Computed values

When Ag7InF12 (R-3) is calculated with r2SCAN, the number of 4d electrons per silver atom in filled states is 9.7, the occupied Ag 4d band center relative to the Fermi level is -1.87 eV, the number of 5s electrons per indium atom in filled states is 0.4, the occupied In 5s band center relative to the Fermi level is -6.42 eV, the number of 5p electrons per indium atom in filled states is 0.5 and the occupied In 5p band center relative to the Fermi level is -4.75 eV. When rhombohedral Sc8Ge3BiTe4 (R-3m, No. 166) is calculated with r2SCAN, the number of 3d electrons per scandium atom in filled states is 1.8, the occupied Sc 3d band center relative to the Fermi level is -2.42 eV, the number of 4s electrons per germanium atom in filled states is 1.5, the occupied Ge 4s band center relative to the Fermi level is -8.45 eV, the number of 4p electrons per germanium atom in filled states is 3.5 and the occupied Ge 4p band center relative to the Fermi level is -1.99 eV. When monoclinic C6H3ClN2O5 (P21, No. 4) is calculated with r2SCAN+rVV10, the number of 2p electrons per carbon atom in filled states is 2.5, the DOS-weighted average of E − E_VBM over occupied C 2p states is -5.34 eV, the number of 1s electrons per hydrogen atom in filled states is 0.5, the DOS-weighted average of E − E_VBM over occupied H 1s states is -6.56 eV, the number of 2p electrons per oxygen atom in filled states is 4.4 and the DOS-weighted average of E − E_VBM over occupied O 2p states is -4.19 eV. When orthorhombic NiTiTe2 (Cmce, No. 64) is calculated with r2SCAN+rVV10, the number of 5p electrons per tellurium atom in filled states is 4.4 and the occupied Te 5p band center relative to the Fermi level is -3.39 eV. When AlCl3 (C2/m) is calculated with r2SCAN+rVV10, the number of 3p electrons per aluminum atom in filled states is 1.5, the number of 3p electrons per chlorine atom in filled states is 5.4 and the DOS-weighted average of E − E_VBM over occupied Cl 3p states is -1.79 eV. When orthorhombic LaRh2O5 (Pnma, No. 62) is calculated with r2SCAN, the number of 2p electrons per oxygen atom in filled states is 4.8 and the occupied O 2p band center relative to the Fermi level is -4.03 eV. When Ba3SnSb2O9 (P-3m1) is calculated with r2SCAN, the number of 5s electrons per antimony atom in filled states is 1.2, the occupied Sb 5s band center relative to the Fermi level is -8.27 eV, the number of 5p electrons per antimony atom in filled states is 1.2, the occupied Sb 5p band center relative to the Fermi level is -7.18 eV, the number of 2p electrons per oxygen atom in filled states is 5.1 and the occupied O 2p band center relative to the Fermi level is -4.87 eV. We ran r2SCAN on trigonal Sc3Rh4Ga2 (P-3m1, No. 164) and found that its number of 4p electrons per gallium atom in filled states is 2.4 and its occupied Ga 4p band center relative to the Fermi level is -3.25 eV.